Calculated properties

* tetragonal intermetallic FeCu2Al2 (space group I4/mmm, #139), (110)-oriented surface, NM calculation: r2SCAN surface energy 1.99 J m⁻²
* tetragonal BaAgCuSiSe4 (space group I-4, #82): r2SCAN bulk modulus 49 GPa
* Ca3Sc8In3S16 (space group C2/m), (112) surface: r²SCAN+rVV10 (remark: perhaps lowered by a distortion) surface energy 0.59 J m⁻²
* monoclinic TlCa4GdTh3Br23 (space group Pm, #6): r²SCAN+rVV10 (remark: the magnetic order is undecided) magnetization M 0.25 μB/atom
* orthorhombic Cs2LiAlAs2 (cesium lithium aluminum arsenide) (space group Pmmn, #59), (101)-oriented surface: r²SCAN+rVV10 surface energy 0.29 J m⁻²
* orthorhombic Li3InN2 (lithium indium nitride) (space group Ibam, #72): r2SCAN magnetization M 0.00 μB/atom
* hexagonal CaSe (calcium selenide) (space group P63/mmc, #194): r2SCAN ΔEf -2.25 eV per atom; vs experimental value: CaSe (Fm-3m): formation enthalpy = -368.2 kJ/mol (single crystal, 298 K)
* tetragonal intermetallic Pd5Cu4Be9 (space group P4/mmm, #123): r2SCAN elastic shear modulus 69 GPa, modulus of elasticity 183 GPa
* orthorhombic AcVO4 (actinium vanadium oxide) (space group Pna21, #33): r2SCAN V/N 14.3 Å3/atom
* Bi2TiO5 (space group P1): HSE06 calculated minimum direct band gap 3.89 eV, calculated Eg (with SOC) 3.63 eV
* rhombohedral NaAgF2 (sodium silver fluoride) (space group R-3m, #166), (10-17)-oriented surface: r2SCAN surface energy 0.50 J m⁻²
* EuAl35ON35 (space group P3m1): PBE0 ΔEf -1.50 eV per atom
* orthorhombic CsZr18Se20 (cesium zirconium selenide) (space group Pmm2, #25): r2SCAN specific surface energy of the easiest face in its most favourable termination 0.24 J m⁻², work function of the most stable termination of the lowest-energy surface 0.86 eV
* monoclinic Li2Ni2InO5 (lithium nickel indium oxide) (space group C2/m, #12): r2SCAN density 5.78 g cm⁻³, energy above the lowest-energy combination of other phases 58 meV per atom, cohesive energy 4.49 eV per atom, N(EF) 0.38 per eV per atom
* tetragonal ordered Ge0.25Si0.75 (space group I-42d, #122): HSE06 ΔEf 0.01 eV per atom
* tetragonal CsCuSnS3 (cesium copper tin sulfide) (space group P-4m2, #115): r²SCAN+rVV10, with faces that a learned potential relaxed and DFT didn't nanoparticle formation energy ΔEf at a size of 5 nm, using slab models relaxed only with a machine-learned interatomic potential -0.718 eV per atom
* orthorhombic BaGeC (space group Cmcm, #63): LDA ΔEf -0.47 eV per atom
* rhombohedral KNO3 (potassium nitrate) (space group R-3c, #167): r²SCAN+rVV10 bulk modulus 20 GPa
* FeAl2SiN4 (space group Pmn21): r2SCAN ΔEf -1.16 eV per atom
* Mg7Si2As2 (space group Fd-3m): r²SCAN+rVV10 calculated energy gap 0.72 eV
* orthorhombic indium vanadate: r2SCAN density 4.69 g cm⁻³, energy above the lowest-energy combination of other phases -44 meV per atom, cohesive energy 5.35 eV per atom; vs experimental value: InVO4 (phase not stated): density = 4.61 g/cm³ (crystalline phase)
* tetragonal Nb3W2Si3C (space group P4/mmm, #123): r²SCAN+rVV10 V/N 14.3 Å3/atom
* triclinic CuNiVO4 (copper nickel vanadium oxide) (space group P-1, #2), (001)-oriented surface, on: cation: r²SCAN+U H2O adsorption energy (ΔE_ads) at a cationic metal or metalloid center -0.38 eV, NH3 adsorption energy (ΔE_ads) at a cationic metal or metalloid center -0.64 eV, H2O adsorption energy minus NH3 adsorption energy on a metal/metalloid cation 0.26 eV
* cubic NdPaO4 (neodymium protactinium oxide) (space group Fd-3m, #227): HSE06 (remark: 4f levels left out) calculated minimum direct band gap 4.53 eV
* orthorhombic TaNbC (tantalum niobium carbide) (space group Pnma, #62): r2SCAN ΔEf -0.63 eV per atom
* Ba3LaB24 (space group Im-3m): r2SCAN bulk modulus 159 GPa
* NiSn (space group C2/m): r2SCAN magnetization M 0.00 μB/atom
* tetragonal intermetallic Mn4Al5Sn (space group P4/nmm, #129): r2SCAN highest magnetic moment on any atom 3.16 μB, saturation magnetization 0.00 T, unsigned degree of spin polarisation at EF 0.00 %, energy of the lowest non-ferromagnetic order relative to the ferromagnetic state -29 meV per magnetic atom
* RbBiO3 (space group Fd-3m): HSE06 calculated minimum direct band gap 0.84 eV
* triclinic Ca2MgMoO6 (calcium magnesium molybdenum oxide) (space group P-1, #2), (10-1)-oriented surface: r2SCAN (remark: perhaps lowered by a distortion) surface energy 0.84 J m⁻²
* VB2 (space group R-3m): r2SCAN density 4.85 g cm⁻³, energy above the lowest-energy combination of other phases 97 meV per atom, cohesive energy 6.36 eV per atom, N(EF) 0.15 per eV per atom; vs experimental value: VB2 (P6/mmm): cohesive energy = 438.2 kcal/mol (derived from formation enthalpy at 298 K); VB2 (hexagonal, P6/mmm): density = 5.1 g/cm³ (X-ray)
* cubic AgMg6ScS8 (silver magnesium scandium sulfide) (space group Fm-3m, #225): HSE06 V/N 18.1 Å3/atom